crystal  symmetry  case  theory  remark  result
(10-10) BiSrK surface  No. 194  10.2 Å film  HSE06  doubtful: it includes the strain energy of another functional's geometry  surface energy 0.80 J/m²
Zr4InN3  P63/mmc  neutral In interstitial, 48-atom cell  HSE06  -  density of states within about 0.4 eV of the Fermi level 0.263 states/eV per atom
CaPtGe  P21/c  -  PET-OMAD-S (machine-learned potential)  -  shear modulus (Hill average) 30.84 GPa; Young's modulus (Hill average) 79.98 GPa; Poisson's ratio (Hill average) 0.296; longitudinal speed of sound in a polycrystal 3.542 km/s; transverse speed of sound in a polycrystal 1.905 km/s; elastic Debye temperature 233.1 K
ZnIn5As5Sb  C2  close pair  BEEF-vdW  doubtful: it includes the strain energy of another functional's geometry  interaction energy of the pair (negative for attraction) -0.042 eV
Ni2PtCo  No. 123  neutral Pt vacancy defect, 32-atom cell, from the pure elements  r2SCAN  -  defect formation energy 2.63 eV
TaMoS4  R3m  -  MS0  -  density of states within about 0.4 eV of the Fermi level 0.333 states/eV per atom
(010) LaCa5N4 surface  No. 12  3.6 Å film  r2SCAN+SOC  -  density of states within about 0.2 eV of the Fermi level 0.239 states/eV per atom
La2SeS3  Pc  -  MS1  doubtful: it includes the strain energy of another functional's geometry  energy of mixing from LaSe2 and LaS2 in the P21/c structure -5.885 meV/atom
Ga8Te3Se5  No. 156  Se-site Sb (site 5 of 5), 6.67% Sb  HSE06  -  computed widest gap near the Fermi level 0.616 eV; computed gap between filled and empty levels 0.000 eV
(110) ZnAu2Y3 surface  No. 123  7.5 Å film  PBEsol  -  surface energy 1.17 J/m²
Pb2AcNaS4  No. 139  -  r2SCAN  -  energy of formation -1.42 eV per atom
(010) RuNbP surface  No. 62  5.6 Å film  HSE06  -  computed band gap 0.00 eV
(11-20) AlCuTi surface  No. 187  6.3 Å film  PET-OMat-S (machine-learned potential)  -  surface energy 1.75 J/m²
(110) BiFeBa2O6 surface  No. 225  8.7 Å film  r2SCAN  not the ground state  surface energy 0.75 J/m²
ZnAlGaSe4  Imma  -  PBEsol  -  volume 21.3 Å³ per atom
Cu4NaSe2S2  No. 156  -  PBEsol  -  density of states within about 0.4 eV of the Fermi level 0.283 states/eV per atom